When a surface In atom (bonded to 3 P, and to O of the adsorbate; 0.5 Å below the adsorbate-free surface's top heavy atom) beside intact adsorbed iPrOH on bare InP(110) (coverage 0.68 per nm²) is calculated with HSE06 ΔSCF on r2SCAN+rVV10 geometries (remark: its lab check passed, but had no case like this; its calibration, in a metal, may not carry over), the In 3d5/2 core ionization energy (relative to the vacuum level of the surface with no adsorbate, calibrated using one experimental peak) is 449.31 eV. We ran PBEsol ΔSCF on r2SCAN+rVV10 geometries on a surface In atom (bonded to 5 O, and to F of the adsorbate; 1.7 Å below the adsorbate-free surface's top heavy atom) beside reacted HF (split into F (on In) and H (on O)) on hydroxylated (111) surface of bixbyite-type In2O3 with a bridging OH coverage of 3.4 nm⁻² (adsorption density 0.56 nm⁻²) (remark: its lab check passed, but had no case like this; its calibration, in a metal, may not carry over; other products may be lower) and found that its In 3d5/2 core ionization energy (relative to the vacuum level of the surface with no adsorbate, calibrated using one experimental peak) is 448.60 eV. When a surface In atom (bonded to 3 As, and to O of the adsorbate; 0.2 Å below the adsorbate-free surface's top heavy atom) beside the adsorbed product of the step H2O → OH* + H* (H2O dissociates at a bond to H) on pristine InAs (110) facet (adsorption density 0.64 nm⁻²) is calculated with PBEsol ΔSCF on r2SCAN+rVV10 geometries (remark: its lab check passed, but had no case like this; its calibration, in a metal, may not carry over; the product may have lower forms), the In 3d5/2 core ionization energy (relative to the vacuum level of the surface with no adsorbate, calibrated using one experimental peak) is 448.69 eV.